Computed values

Q: What does r2SCAN+rVV10 give for MgSc2Te4 (Fd-3m)?
A: The vibrational Helmholtz free energy at 50 K is 25 meV per atom, the vibrational Helmholtz free energy at 100 K is 19 meV per atom, the vibrational Helmholtz free energy at 200 K is -5 meV per atom, the vibrational Helmholtz free energy at 298 K is -41 meV per atom, the vibrational Helmholtz free energy at 600 K is -193 meV per atom and the vibrational Helmholtz free energy at 1000 K is -455 meV per atom.

Q: What does r2SCAN+rVV10 give for the Gd-Au-Bi compound Gd3Au3Bi4 (I-43d)?
A: The vibrational Helmholtz free energy at 50 K is 15 meV per atom, the vibrational Helmholtz free energy at 100 K is 6 meV per atom, the vibrational Helmholtz free energy at 200 K is -27 meV per atom, the vibrational Helmholtz free energy at 298 K is -72 meV per atom, the vibrational Helmholtz free energy at 600 K is -254 meV per atom and the vibrational Helmholtz free energy at 1000 K is -556 meV per atom.

Q: What does r2SCAN+rVV10 give for Sb2Se3 (C2/m)?
A: The vibrational Helmholtz free energy at 50 K is 19 meV per atom, the vibrational Helmholtz free energy at 100 K is 12 meV per atom, the vibrational Helmholtz free energy at 200 K is -16 meV per atom, the vibrational Helmholtz free energy at 298 K is -56 meV per atom, the vibrational Helmholtz free energy at 600 K is -223 meV per atom and the vibrational Helmholtz free energy at 1000 K is -505 meV per atom.

Task: estimate the r2SCAN+rVV10 result for LaYS3 (Pnma).
Answer: vibrational Helmholtz free energy at 50 K 33 meV per atom, vibrational Helmholtz free energy at 100 K 29 meV per atom, vibrational Helmholtz free energy at 200 K 10 meV per atom, vibrational Helmholtz free energy at 298 K -19 meV per atom, vibrational Helmholtz free energy at 600 K -151 meV per atom and vibrational Helmholtz free energy at 1000 K -386 meV per atom

Q: What does r2SCAN+rVV10 give for Sr3CaS4 (strontium calcium sulfide) (Cmmm)?
A: The vibrational Helmholtz free energy at 50 K is 32 meV per atom, the vibrational Helmholtz free energy at 100 K is 28 meV per atom, the vibrational Helmholtz free energy at 200 K is 11 meV per atom, the vibrational Helmholtz free energy at 298 K is -17 meV per atom, the vibrational Helmholtz free energy at 600 K is -147 meV per atom and the vibrational Helmholtz free energy at 1000 K is -379 meV per atom.

Task: estimate the r²SCAN result for the Sc-Cu compound ScCu2 (I4/mmm).
Answer: vibrational Helmholtz free energy at 50 K 30 meV per atom, vibrational Helmholtz free energy at 100 K 26 meV per atom, vibrational Helmholtz free energy at 200 K 7 meV per atom, vibrational Helmholtz free energy at 298 K -23 meV per atom, vibrational Helmholtz free energy at 600 K -159 meV per atom and vibrational Helmholtz free energy at 1000 K -398 meV per atom

Task: estimate the r²SCAN result for CaZn5 (P6/mmm).
Answer: vibrational Helmholtz free energy at 50 K 25 meV per atom, vibrational Helmholtz free energy at 100 K 20 meV per atom, vibrational Helmholtz free energy at 200 K -2 meV per atom, vibrational Helmholtz free energy at 298 K -36 meV per atom, vibrational Helmholtz free energy at 600 K -182 meV per atom and vibrational Helmholtz free energy at 1000 K -437 meV per atom

Q: What does r²SCAN give for changoite (Na2Zn(SO4)2·4H2O)?
A: The vibrational Helmholtz free energy at 50 K is 157 meV per atom, the vibrational Helmholtz free energy at 100 K is 156 meV per atom, the vibrational Helmholtz free energy at 200 K is 148 meV per atom, the vibrational Helmholtz free energy at 298 K is 135 meV per atom, the vibrational Helmholtz free energy at 600 K is 68 meV per atom and the vibrational Helmholtz free energy at 1000 K is -66 meV per atom.

Q: What does r²SCAN give for Pd2O2F3 (C2/c)?
A: The vibrational Helmholtz free energy at 50 K is 62 meV per atom, the vibrational Helmholtz free energy at 100 K is 60 meV per atom, the vibrational Helmholtz free energy at 200 K is 51 meV per atom, the vibrational Helmholtz free energy at 298 K is 35 meV per atom, the vibrational Helmholtz free energy at 600 K is -53 meV per atom and the vibrational Helmholtz free energy at 1000 K is -226 meV per atom.

Q: What does r2SCAN+U give for Cs2RbV3F12 (cesium rubidium vanadium fluoride) (P-1)?
A: The vibrational Helmholtz free energy at 50 K is 46 meV per atom, the vibrational Helmholtz free energy at 100 K is 42 meV per atom, the vibrational Helmholtz free energy at 200 K is 26 meV per atom, the vibrational Helmholtz free energy at 298 K is 0.0 meV per atom, the vibrational Helmholtz free energy at 600 K is -119 meV per atom and the vibrational Helmholtz free energy at 1000 K is -335 meV per atom.

Task: estimate the r2SCAN+rVV10 result for Cs2NaScP2 (cesium sodium scandium phosphide) (Ibam).
Answer: vibrational Helmholtz free energy at 50 K 27 meV per atom, vibrational Helmholtz free energy at 100 K 21 meV per atom, vibrational Helmholtz free energy at 200 K -3 meV per atom, vibrational Helmholtz free energy at 298 K -38 meV per atom, vibrational Helmholtz free energy at 600 K -189 meV per atom and vibrational Helmholtz free energy at 1000 K -448 meV per atom

Q: What does r2SCAN+rVV10 give for Cs2Ni3Se4 (cesium nickel selenide) (Fmmm)?
A: The vibrational Helmholtz free energy at 50 K is 27 meV per atom, the vibrational Helmholtz free energy at 100 K is 21 meV per atom, the vibrational Helmholtz free energy at 200 K is -3 meV per atom, the vibrational Helmholtz free energy at 298 K is -37 meV per atom, the vibrational Helmholtz free energy at 600 K is -187 meV per atom and the vibrational Helmholtz free energy at 1000 K is -445 meV per atom.